Simulation summary

Task: estimate the r2SCAN+rVV10 result for an isolated slab of 6 cation layers cleaved from bulk rutile TiO2 (P42/mnm) along the (110) plane (2×1 cell, bare, doped with 1 N for O and 1 F for O per 38 Å² cell, dopants in the second cation layer) (remark: not checked against measurements).
Answer: nitrogen dissolution energy (HF + NH3 in, H2O out) 1.603 eV per N and ΔE_vac(doped) − ΔE_vac(undoped) with ΔE_vac taken as dopant-side face minus far face 0.00 eV

Task: estimate the r2SCAN on PBEsol geometries result for amorphous Ru36Ta24N40 (a-Ru36Ta24N40) (quenched from the melt) (remark: its elements have begun to separate, so it may depend on the cell's size; a learned potential made the glass).
Answer: density of states at the Fermi level 0.45 states/(eV atom)

Task: estimate the RPBE//rev-vdW-DF2 result for the reaction Pt(CH3)2(CO)2* → Pt(CH3)2(CO)* + CO* on Pt(111) (remark: this method puts whole depositions too far uphill).
Answer: reaction energy with each species adsorbed separately -0.32 eV

Task: estimate the rev-vdW-DF2 result for the reaction CH3OH* → CH2OH* + H* on Rh(111) precovered with 1.9 acac per nm² (1.57 nm² cell, acac: acetylacetonate) (remark: the barrier may be too high, as the path starts above the reactants' lowest state).
Answer: breaking C-H bond distance at the TS 1.55 Å, imaginary frequency of the transition state (magnitude, rigid slab) 814 cm-1, net Bader charge of the adsorbate at the transition state 0.08 e and E_ZPE(TS) − E_ZPE(IS) -0.19 eV

Q: What does DFT (r2SCAN) give for an O atom (bonded to 2 In and 2 Zn; 3.07 Å from the defect) at interstitial H (charge -1; as H on metal; nearest metals Zn at 1.7 Å, Zn at 1.8 Å, Zn at 2.8 Å, Zn at 3.0 Å and In at 3.0 Å) in amorphous oxide with a metal composition of In:Ga:Zn = 1:1:2 (remark: such values missed their lab check; a learned potential made the glass; usually not the lowest form at this charge)?
A: The ¹⁷O quadrupolar coupling constant C_Q is 2.66 MHz and the quadrupole asymmetry parameter η is 0.60.

Q: What does DFT (r2SCAN) give for indium on the boron sublattice at the B-core 90° Shockley partial dislocation in boron arsenide (space group #216) (Burgers vector 1/6⟨112⟩, line along ⟨110⟩, glide plane (111), core structure: glide set, with the double-period reconstruction, one defect per 13.5 Å of line)?
A: The shortest interatomic distance from In in the bulk crystal (charge state 0) is 2.41 Å, the Löwdin charge of In in the bulk, charge state 0 is 0.17 e and the defect-induced volume change upon relaxation in the bulk, charge 0 is 24.1 Å^3.

Task: estimate the DFT (r2SCAN) result for Fe substituting for Nb (FeNb) in trigonal lithium niobate.
Answer: number of unpaired spins in charge state +4 3, number of unpaired spins in charge state +3 4, number of unpaired spins in charge state 0 3, number of unpaired spins in charge state -2 5, number of unpaired spins in charge state -3 4 and Fe site-projected magnetic moment inside the PAW augmentation sphere, defect charge +4 2.48 μB

Task: estimate the r2SCAN with half a core hole result for an O atom (neighbours Ga at 1.88 Å (which has 4 O), In at 2.04 Å (4 O), In at 2.07 Å (5 O); 2.35 Å from the defect) at an O vacancy (charge +2; the missing O was bonded to 2 In and 1 Ga; nearest metals In at 2.1 Å, In at 2.5 Å, Ga at 2.6 Å, Ga at 3.2 Å and Zn at 3.6 Å) in InGaZnO4 (amorphous, low density, 5.53 g/cm³) (remark: such values missed their lab check; a learned potential made the glass; includes a lasting rearrangement of the glass).
Answer: O K-edge NEXAFS onset shift referenced to the same atom without the defect 0.13 eV and E_centroid(with defect) − E_centroid(without defect) for the same atom's O K-edge absorption 0.04 eV

Q: What does rev-vdW-DF2//r2SCAN+rVV10 give for the reaction AsH2C(CH3)3(g) + CH3* → AsHC(CH3)3* + CH4(g) (exchange with a surface group; the molecule's H atom bonds to the surface group's C atom, and the rest of the molecule stays on the surface) at a surface Al atom on otherwise unpassivated AlSb(110) surface (next to an H-covered Sb atom, in-plane cell area 1.61 nm²) (remark: not checked against measurements)?
A: The adsorption energy before reaction (negative if bound) is -1.05 eV, the E(separated products) − E(separated reactants) is -0.82 eV, the reaction energy to the adsorbed product state, referenced to the separated reactants, before desorption is -1.00 eV and the energy required to desorb the gaseous product is 0.19 eV.

Task: estimate the RPBE//rev-vdW-DF2 result for CH3OH* decomposition into CH3* and OH* on the Ir(111) surface carrying 1.9 acac groups per nm² (1.61 nm² cell, acac: acetylacetonate) (remark: the barrier may be too high, as the path starts above the reactants' lowest state; only an estimate, as no saddle converged).
Answer: Ea of the reverse step, with the products adsorbed apart as the reference 2.35 eV and Ea,app (from the gas-phase reactant) 2.25 eV

Q: What does DFT (r2SCAN) give for a missing O atom near the interface of noncrystalline SiO2 with the β-Ga2O3(-201) surface (1.5 Å into the amorphous SiO2 from interface 1, total charge +1, reaction: among the atoms of Si-H-Si, a step that breaks Ga-O, O-Si and Si-H and forms Ga-O, Ga-O and O-H) (remark: one path at one site in one model; a more direct path may be much lower; may include a change elsewhere in the stack; not checked against measurements)?
A: The activation barrier in the forward direction is 2.95 eV and the barrier height for the reverse reaction is 1.49 eV.

Task: estimate the r2SCAN+rVV10 on r2SCAN geometries result for one impact of a neutral 50 eV Ar atom on bare Si(111), with adatoms and rest atoms (2×2) (normal-incidence trajectory, lateral offset 1.28 Å from Si (1.3 Å below top) and 1.35 Å from Si (1.8 Å below top), T = 0 K, evaluated when the force on the projectile is greatest) (remark: not checked against measurements; one trajectory, not a mean).
Answer: system potential energy measured from that of the unperturbed target and the free projectile 14.72 eV

Q: What does PBEsol on HSE06 geometries give for an interstitial Rh atom (Rh(i)) in beta-silicon nitride (charge +2, spin 1/2, about Ci symmetry, nucleus: Rh with 6 N at 2.29 to 2.49 Å, part of the defect and with the most spin) (remark: transition-metal guests' couplings missed their lab check; the orbital term is left out, and may be large)?
A: The isotropic hyperfine constant a_iso of rhodium-103 is 22.8 MHz and the anisotropic ¹⁰³Rh hyperfine constant b (A∥ = a + 2b) is -19.7 MHz.

Task: estimate the B3LYP-D4/C-PCM result for the intermediate in the aqueous cleavage of the Si-H bond of Si(SiH3)F2-H (a cluster model of silicon) by F⁻ with NH4⁺ (3 further explicit waters, etchant at 1 mol/L, its parts already together, associative path; at this point: adduct).
Answer: Si–H(leaving group) distance 1.487 Å, silicon–oxygen distance in the new bond 2.159 Å and angle of the new bond relative to the bond to the leaving group 83 degrees

Q: What does hybrid DFT (HSE06) give for Er substituting for Bi (ErBi) in BiSbTe3 (space group #10) (ordered phase of the alloy) (remark: this method missed its lab check)?
A: The stable dopant charge state q (the only one) is 0.00 e.

Task: estimate the HISS result for a vacancy of C next to interstitial H in 4H-SiC (space group P63mc) (on the quasi-cubic site of C, net spin 1 μB at charge 0 and 0 μB at charge -1) (remark: such values missed their lab check).
Answer: Franck–Condon shift dFC in charge state 0, from the geometry of charge state -1 0.71 eV, dimensionless Huang–Rhys coupling constant S for the defect relaxing in charge state 0 from its charge -1 geometry 17, effective phonon frequency ħΩ for charge state 0 in the 0/-1 configuration coordinate diagram 37 meV, Franck–Condon shift dFC in charge state -1, from the geometry of charge state 0 0.48 eV, dimensionless Huang–Rhys coupling constant S for the defect relaxing in charge state -1 from its charge 0 geometry 12 and effective phonon frequency ħΩ for charge state -1 in the 0/-1 configuration coordinate diagram 34 meV